First-principles data

formula	space group	theory	bulk modulus B$_{0}$ [GPa]
rhombohedral Y$_{5}$CN$_{4}$	R$\bar{3}$m, No. 166	PBEsol	162